| Compound | Space group | System | Method | Seebeck coefficient at 900 K and a carrier concentration of 1e+18 cm⁻³ [uV/K] | Seebeck coefficient at 900 K and a carrier concentration of 1e+19 cm⁻³ [uV/K] | Seebeck coefficient at 900 K and a carrier concentration of 1e+20 cm⁻³ [uV/K] | Seebeck coefficient at 900 K and a carrier concentration of 1e+21 cm⁻³ [uV/K] |
|---|---|---|---|---|---|---|---|
| Rb₂Te₅ | No. 12 | p-type carriers | HSE06 + SOC | 78 | 384 | 232 | 115 |